According to r2SCAN, Ti2Pd9Ag in P4/mmm has a mean Ti Bader volume of 9.5 Å^3, a mean Pd Bader volume of 16.2 Å^3 and a mean Ag Bader volume of 15.4 Å^3.
At the r2SCAN level, tetragonal Be2Am2SiO7 in P-421m shows a mean Be Bader volume of 1.4 Å^3, a mean Am Bader volume of 17.1 Å^3, a mean Si Bader volume of 2.7 Å^3 and a mean O Bader volume of 13.6 Å^3.
According to r2SCAN, Ba3Ag2Sn9 in Immm has a mean Ba Bader volume of 29.0 Å^3, a mean Ag Bader volume of 23.1 Å^3 and a mean Sn Bader volume of 32.2 Å^3.
At the r²SCAN+rVV10 level, La4Bi2N in P21/m shows a mean La Bader volume of 27.5 Å^3, a mean Bi Bader volume of 47.5 Å^3 and a mean N Bader volume of 15.8 Å^3.